| Formula | Space group | System | Functional | Remark | Result |
|---|---|---|---|---|---|
| C14 Laves phase BaMg₂ | - | r2SCAN-optimized geometry | PBEsol + Boltzmann transport with a constant mean free path | the same calculation in r2SCAN missed its lab check; so anisotropic that a polycrystal's value can lie far from the mean | ordinary weak-field Hall coefficient at 295 K (negative if electron-like) (field along a) 6.19 ×10⁻¹⁰ m³/C; ordinary weak-field Hall coefficient at 295 K (negative if electron-like) (field along c) 7.22 ×10⁻¹⁰ m³/C; ordinary weak-field Hall coefficient at 295 K (negative if electron-like) (averaged over directions) 6.54 ×10⁻¹⁰ m³/C |
| Ni3In2S2 | R-3m | r2SCAN structure | HSE06 + Boltzmann transport with a constant relaxation time | the same calculation in r2SCAN missed its lab check on Hall coefficients for a constant mean free path; so anisotropic that a polycrystal's value can lie far from the mean | ordinary weak-field Hall coefficient at 295 K (negative if electron-like) (field along a) 0.583 ×10⁻¹⁰ m³/C; ordinary weak-field Hall coefficient at 295 K (negative if electron-like) (field along c) 5.10 ×10⁻¹⁰ m³/C; ordinary weak-field Hall coefficient at 295 K (negative if electron-like) (averaged over directions) 2.09 ×10⁻¹⁰ m³/C |
| L12 TaIr3 | Pm-3m | r2SCAN structure | r2SCAN + Boltzmann transport with a constant relaxation time | this method missed its lab check on Hall coefficients for a constant mean free path | ordinary weak-field Hall coefficient at 295 K (negative if electron-like) 3.05 ×10⁻¹⁰ m³/C |
| rocksalt CTa | Fm-3m | r2SCAN-optimized geometry | PBEsol + Boltzmann transport with a constant mean free path | the same calculation in r2SCAN missed its lab check | ordinary weak-field Hall coefficient at 295 K (negative if electron-like) -0.941 ×10⁻¹⁰ m³/C |
| YIrGe2 | Immm | r2SCAN structure, axes a < b < c | r2SCAN + spin-orbit coupling + Boltzmann transport with a constant relaxation time | the same calculation in r2SCAN missed its lab check on Hall coefficients for a constant mean free path; so anisotropic that a polycrystal's value can lie far from the mean | ordinary weak-field Hall coefficient at 295 K (negative if electron-like) (field along a) -22.1 ×10⁻¹⁰ m³/C; ordinary weak-field Hall coefficient at 295 K (negative if electron-like) (field along b) 5.71 ×10⁻¹⁰ m³/C; ordinary weak-field Hall coefficient at 295 K (negative if electron-like) (field along c) 4.42 ×10⁻¹⁰ m³/C; ordinary weak-field Hall coefficient at 295 K (negative if electron-like) (averaged over directions) -4.00 ×10⁻¹⁰ m³/C |
| Ba-Au compound BaAu₅ | P6/mmm | r2SCAN-optimized geometry | r2SCAN + Boltzmann transport with a constant mean free path | this method missed its lab check; a component's sign depends on the scattering that is assumed; so anisotropic that a polycrystal's value can lie far from the mean | ordinary weak-field Hall coefficient at 295 K (negative if electron-like) (field along a) -0.373 ×10⁻¹⁰ m³/C; ordinary weak-field Hall coefficient at 295 K (negative if electron-like) (field along c) -3.68 ×10⁻¹⁰ m³/C; ordinary weak-field Hall coefficient at 295 K (negative if electron-like) (averaged over directions) -1.48 ×10⁻¹⁰ m³/C |
| Os4Al13 | C2/m | r2SCAN structure, axes b < c < a | r2SCAN + spin-orbit coupling + Boltzmann transport with a constant mean free path | the same calculation in r2SCAN missed its lab check; so anisotropic that a polycrystal's value can lie far from the mean | ordinary weak-field Hall coefficient at 295 K (negative if electron-like) (averaged over directions) 6.63 ×10⁻¹⁰ m³/C |
| CuAu-type BiLi | - | r2SCAN-optimized geometry | HSE06 + Boltzmann transport with a constant mean free path | the same calculation in r2SCAN missed its lab check; a component's sign depends on the scattering that is assumed; so anisotropic that a polycrystal's value can lie far from the mean | ordinary weak-field Hall coefficient at 295 K (negative if electron-like) (field along a) 1.48 ×10⁻¹⁰ m³/C; ordinary weak-field Hall coefficient at 295 K (negative if electron-like) (field along c) -0.387 ×10⁻¹⁰ m³/C; ordinary weak-field Hall coefficient at 295 K (negative if electron-like) (averaged over directions) 0.854 ×10⁻¹⁰ m³/C |
| CuSe2 | Pnnm | r2SCAN structure, axes c < a < b | r2SCAN + Boltzmann transport with a constant mean free path | this method missed its lab check | ordinary weak-field Hall coefficient at 295 K (negative if electron-like) (field along a) 1.18 ×10⁻¹⁰ m³/C; ordinary weak-field Hall coefficient at 295 K (negative if electron-like) (field along b) 1.81 ×10⁻¹⁰ m³/C; ordinary weak-field Hall coefficient at 295 K (negative if electron-like) (field along c) 3.35 ×10⁻¹⁰ m³/C; ordinary weak-field Hall coefficient at 295 K (negative if electron-like) (averaged over directions) 2.12 ×10⁻¹⁰ m³/C |
| fcc Cs | - | r2SCAN-optimized geometry | HSE06 + Boltzmann transport with a constant mean free path | the same calculation in r2SCAN missed its lab check | ordinary weak-field Hall coefficient at 295 K (negative if electron-like) -7.41 ×10⁻¹⁰ m³/C |
| palladium lead selenide Pd₃Pb₂Se₂ | R-3m | r2SCAN-optimized geometry | r2SCAN + spin-orbit coupling + Boltzmann transport with a constant relaxation time | the same calculation in r2SCAN missed its lab check on Hall coefficients for a constant mean free path; the mean Hall coefficient's sign depends on the scattering that is assumed | ordinary weak-field Hall coefficient at 295 K (negative if electron-like) (field along a) -20.3 ×10⁻¹⁰ m³/C; ordinary weak-field Hall coefficient at 295 K (negative if electron-like) (field along c) 6.76 ×10⁻¹⁰ m³/C; ordinary weak-field Hall coefficient at 295 K (negative if electron-like) (averaged over directions) -11.3 ×10⁻¹⁰ m³/C |
| Rh2Ga9 | Pc | r2SCAN structure, axes b < a < c | PBEsol + Boltzmann transport with a constant mean free path | the same calculation in r2SCAN missed its lab check | ordinary weak-field Hall coefficient at 295 K (negative if electron-like) (averaged over directions) 0.656 ×10⁻¹⁰ m³/C |
| Ba-Cu-Ga compound BaCu₂Ga | R-3m | - | r2SCAN + Boltzmann transport with electron-phonon scattering | this method missed its lab check on Hall coefficients for a constant mean free path; so anisotropic that a polycrystal's value can lie far from the mean | ordinary weak-field Hall coefficient at 295 K (negative if electron-like) (field along a) 1.41 ×10⁻¹⁰ m³/C; ordinary weak-field Hall coefficient at 295 K (negative if electron-like) (field along c) 1.41 ×10⁻¹⁰ m³/C; ordinary weak-field Hall coefficient at 295 K (negative if electron-like) (averaged over directions) 1.41 ×10⁻¹⁰ m³/C; phonon-limited Hall mobility at 295 K (from the means over directions) 6.5 cm²/(V s) |
| ScNiSi3 | Cmmm | r2SCAN structure, axes c < a < b | LAK + Boltzmann transport with a constant mean free path | the same calculation in r2SCAN missed its lab check; a component's sign depends on the scattering that is assumed; so anisotropic that a polycrystal's value can lie far from the mean | ordinary weak-field Hall coefficient at 295 K (negative if electron-like) (field along a) -1.67 ×10⁻¹⁰ m³/C; ordinary weak-field Hall coefficient at 295 K (negative if electron-like) (field along b) 4.24 ×10⁻¹⁰ m³/C; ordinary weak-field Hall coefficient at 295 K (negative if electron-like) (field along c) -1.90 ×10⁻¹⁰ m³/C; ordinary weak-field Hall coefficient at 295 K (negative if electron-like) (averaged over directions) 0.225 ×10⁻¹⁰ m³/C |
| NbIr | P4/mmm | r2SCAN structure | r2SCAN + spin-orbit coupling + Boltzmann transport with a constant relaxation time | the same calculation in r2SCAN missed its lab check on Hall coefficients for a constant mean free path; the lattice has imaginary phonons at 295 K in one or more functionals | ordinary weak-field Hall coefficient at 295 K (negative if electron-like) (field along a) 1.52 ×10⁻¹⁰ m³/C; ordinary weak-field Hall coefficient at 295 K (negative if electron-like) (field along c) 1.06 ×10⁻¹⁰ m³/C; ordinary weak-field Hall coefficient at 295 K (negative if electron-like) (averaged over directions) 1.37 ×10⁻¹⁰ m³/C |
| titanium ruthenium silicide TiRuSi | Ima2 | crystal structure from r2SCAN, cell edges c, a, b in order of increasing length | LAK + Boltzmann transport with a constant relaxation time | the same calculation in r2SCAN missed its lab check on Hall coefficients for a constant mean free path; a component's sign depends on the scattering that is assumed; so anisotropic that a polycrystal's value can lie far from the mean | ordinary weak-field Hall coefficient at 295 K (negative if electron-like) (field along a) -4.88 ×10⁻¹⁰ m³/C; ordinary weak-field Hall coefficient at 295 K (negative if electron-like) (field along b) 8.58 ×10⁻¹⁰ m³/C; ordinary weak-field Hall coefficient at 295 K (negative if electron-like) (field along c) -4.92 ×10⁻¹⁰ m³/C; ordinary weak-field Hall coefficient at 295 K (negative if electron-like) (averaged over directions) -0.406 ×10⁻¹⁰ m³/C |
| B33 HfPt | - | at the r2SCAN equilibrium geometry, lattice constants ordered a < c < b | LAK + Boltzmann transport with a constant relaxation time | the same calculation in r2SCAN missed its lab check on Hall coefficients for a constant mean free path; the lattice has imaginary phonons at 295 K in one or more functionals | ordinary weak-field Hall coefficient at 295 K (negative if electron-like) (field along a) -6.44 ×10⁻¹⁰ m³/C; ordinary weak-field Hall coefficient at 295 K (negative if electron-like) (field along b) -1.92 ×10⁻¹⁰ m³/C; ordinary weak-field Hall coefficient at 295 K (negative if electron-like) (field along c) -3.14 ×10⁻¹⁰ m³/C; ordinary weak-field Hall coefficient at 295 K (negative if electron-like) (averaged over directions) -3.83 ×10⁻¹⁰ m³/C |
| lutetium nickel germanide LuNiGe₃ | Cmmm | crystal structure from r2SCAN, cell edges c, a, b in order of increasing length | PBEsol + Boltzmann transport with a constant mean free path | the same calculation in r2SCAN missed its lab check; a component's sign depends on the scattering that is assumed; so anisotropic that a polycrystal's value can lie far from the mean | ordinary weak-field Hall coefficient at 295 K (negative if electron-like) (field along a) -0.601 ×10⁻¹⁰ m³/C; ordinary weak-field Hall coefficient at 295 K (negative if electron-like) (field along b) 3.50 ×10⁻¹⁰ m³/C; ordinary weak-field Hall coefficient at 295 K (negative if electron-like) (field along c) -2.82 ×10⁻¹⁰ m³/C; ordinary weak-field Hall coefficient at 295 K (negative if electron-like) (averaged over directions) 0.025 ×10⁻¹⁰ m³/C |
| Ca-Hg-Pb compound CaHgPb | P6₃/mmc | r2SCAN-optimized geometry | HSE06 + Boltzmann transport with a constant mean free path | the same calculation in r2SCAN missed its lab check | ordinary weak-field Hall coefficient at 295 K (negative if electron-like) (field along a) -1.93 ×10⁻¹⁰ m³/C; ordinary weak-field Hall coefficient at 295 K (negative if electron-like) (field along c) -6.94 ×10⁻¹⁰ m³/C; ordinary weak-field Hall coefficient at 295 K (negative if electron-like) (averaged over directions) -3.60 ×10⁻¹⁰ m³/C |
| Zr-Rh compound Zr₃Rh₅ | Cmcm | relaxed using the r2SCAN functional, b the shortest axis and a the longest | PBEsol + Boltzmann transport with a constant relaxation time | the same calculation in r2SCAN missed its lab check on Hall coefficients for a constant mean free path; a component's sign depends on the scattering that is assumed | ordinary weak-field Hall coefficient at 295 K (negative if electron-like) (field along a) 3.43 ×10⁻¹⁰ m³/C; ordinary weak-field Hall coefficient at 295 K (negative if electron-like) (field along b) 2.93 ×10⁻¹⁰ m³/C; ordinary weak-field Hall coefficient at 295 K (negative if electron-like) (field along c) 2.44 ×10⁻¹⁰ m³/C; ordinary weak-field Hall coefficient at 295 K (negative if electron-like) (averaged over directions) 2.94 ×10⁻¹⁰ m³/C |
| rocksalt AsY | - | r2SCAN-optimized geometry | LAK + Boltzmann transport with a constant relaxation time | the same calculation in r2SCAN missed its lab check on Hall coefficients for a constant mean free path; the mean Hall coefficient's sign depends on the scattering that is assumed | ordinary weak-field Hall coefficient at 295 K (negative if electron-like) -12.1 ×10⁻¹⁰ m³/C |
| titanium aluminum carbide Ti₃AlC₂ | P6₃/mmc | r2SCAN-optimized geometry | r2SCAN + Boltzmann transport with a constant mean free path | this method missed its lab check; so anisotropic that a polycrystal's value can lie far from the mean | ordinary weak-field Hall coefficient at 295 K (negative if electron-like) (field along a) 4.06 ×10⁻¹⁰ m³/C; ordinary weak-field Hall coefficient at 295 K (negative if electron-like) (field along c) 3.39 ×10⁻¹⁰ m³/C; ordinary weak-field Hall coefficient at 295 K (negative if electron-like) (averaged over directions) 3.84 ×10⁻¹⁰ m³/C |
| BaGaGe | P63/mmc | r2SCAN structure | LAK + Boltzmann transport with a constant relaxation time | the same calculation in r2SCAN missed its lab check on Hall coefficients for a constant mean free path; a component's sign depends on the scattering that is assumed | ordinary weak-field Hall coefficient at 295 K (negative if electron-like) (field along a) 0.000 ×10⁻¹⁰ m³/C; ordinary weak-field Hall coefficient at 295 K (negative if electron-like) (field along c) -4.02 ×10⁻¹⁰ m³/C; ordinary weak-field Hall coefficient at 295 K (negative if electron-like) (averaged over directions) -1.34 ×10⁻¹⁰ m³/C |
| LuGe2 | Cmcm | r2SCAN structure, axes c < a < b | r2SCAN + spin-orbit coupling + Boltzmann transport with a constant mean free path | the same calculation in r2SCAN missed its lab check; so anisotropic that a polycrystal's value can lie far from the mean | ordinary weak-field Hall coefficient at 295 K (negative if electron-like) (field along a) 2.40 ×10⁻¹⁰ m³/C; ordinary weak-field Hall coefficient at 295 K (negative if electron-like) (field along b) 1.13 ×10⁻¹⁰ m³/C; ordinary weak-field Hall coefficient at 295 K (negative if electron-like) (field along c) 5.33 ×10⁻¹⁰ m³/C; ordinary weak-field Hall coefficient at 295 K (negative if electron-like) (averaged over directions) 2.95 ×10⁻¹⁰ m³/C |